First-principles data

NbVSi (Pnma) was studied in PET-OMat-S (machine-learned potential), where its volume equals 14.9 Å³ per atom.

Within optB88-vdW, RhPd3As8 (R-3) is found to have a density of states within about 0.4 eV of the Fermi level of 0.322 states/eV per atom.

Within rev-vdW-DF2, LaIr2GaGe (P4/nmm) is found to have a density of states within about 0.2 eV of the Fermi level of 0.616 states/eV per atom.

Within PBEsol, a neutral La-on-Zr antisite (site 2 of 2) in La4Zr3O12 (R-3) (38-atom cell) is found to have a net spin moment of the cell of 1 μB and a largest spin moment on one atom of 0.262 μB.

the Ti6Ir5 (010) surface (Cmmm) (6.3 Å film) was studied in PBEsol, where its work function equals 4.49 eV.

Ti3GaC (P4/mbm) was studied in PBEsol, where its calculated band gap equals 0.00 eV.

Within HSE06, the ordered Hf0.75Ti0.25As (11-20) surface (P3m1) (5.6 Å film) is found to have a density of states within about 0.2 eV of the Fermi level of 0.312 states/eV per atom.

ordered Cs0.5Li0.5CuBr2 (I222) was studied in PBEsol, where its hole mass (harmonic mean over directions) equals 1.511 m_e, its shear modulus (Hill average) equals 4.02 GPa, its Young's modulus (Hill average) equals 10.63 GPa, its Poisson's ratio (Hill average) equals 0.324 and its longitudinal speed of sound in a polycrystal equals 1.976 km/s.

Within PBEsol+DMFT, substitutional manganese on the iron site in Zr3Fe (P4/mmm) (1 in 8) is found to have a largest lasting moment of a d shell in the paramagnet of 0.582 μB and a largest instantaneous moment of a d shell of 1.910 μB.

A neutral Fe vacancy in V2WFe (Fm-3m) (32-atom cell, from the pure elements) was studied in PBEsol, where its formation energy equals 3.34 eV.

Within LDA, the ScCrAs2 (11-20) surface (R-3m) (5.6 Å film) is found to have a net magnetic moment of 0.73 μB per atom.

Within HISS, the M'-type gadolinium tantalate (010) surface (10.9 Å film) is found to have a net magnetic moment of 1.17 μB per atom.

A neutral vacancy on the titanium sublattice in Ti2Pd2InSb (Fdd2) (24-atom cell, from the pure elements) was studied in N12 (remark: doubtful: it includes the strain energy of another functional's geometry), where its formation energy equals 2.69 eV.

Within r2SCAN, substitutional indium on the tin site in MgSnPAs (I2_12_12_1) (1 in 8) is found to have a lattice constant a of 5.930 Å, a lattice constant b of 5.995 Å, a lattice constant c of 11.84 Å, a mean distance from the doped site to its 4 nearest neighbours of 2.597 Å and a change in volume per atom of 0.067 %.

Within HSE12s, the Hf2RuAu6 (100) surface (C2/m) (12.0 Å film) is found to have a density of states within about 0.2 eV of the Fermi level of 0.373 states/eV per atom.

Within r2SCAN+SOC, a neutral vacancy on the niobium sublattice in ordered TiTa0.5Nb0.5C2 (Pmmm) (32-atom cell) is found to have a density of states within about 0.4 eV of the Fermi level of 0.255 states/eV per atom.